compound, case, method, remark, "In 1s binding energy shift in the initial-state approximation, relative to the In mean in the pristine film [eV]", defect-induced initial-state shift in the In 1s binding energy of the same atom [eV]
non-crystalline InGaZnO4 formed by cooling at 3 kelvin per picosecond, "In atom (bonded to 5 O; 3.74 Å from the defect) at an O vacancy holding one H (charge +1; as H on metal; the missing O was bonded to 1 Ga and 3 Zn; nearest metals Ga at 1.8 Å, Zn at 1.9 Å, Zn at 2.9 Å, Zn at 3.1 Å and Ga at 3.3 Å)", r²SCAN, "not checked against measurements; a learned potential made the glass; includes a lasting rearrangement of the glass; without the cell's charged background, about 0.2 eV higher per unit of positive charge; with the core hole its sign may differ", 0.46, -0.04